Simulation summary

| crystal | space group | functional | average imaginary part of the interband relative permittivity (800–2500 nm) |
|---|---|---|---|
| Ba2AuSe | Cmcm | r2SCAN+rVV10 | 5.4 |
| monoclinic As₆Ca₃Sc₂Zr | C2/m | DFT-r2SCAN | 14 |
| orthorhombic Mn₃SiV₂ | Cmmm | DFT-r2SCAN | 25 |
| hexagonal Co₆P₄Ti | P6̄m2 | DFT-r2SCAN | 29 |
| tetragonal CeRuSi | P4/nmm | DFT-r2SCAN | 28 |
| orthorhombic In₂IrY | Cmcm | DFT-r2SCAN | 26 |
| Ta2Pd6Pt | C2/m | DFT-r2SCAN | 41 |
| V4Ni5Rh4 | I4/m | DFT-r2SCAN | 61 |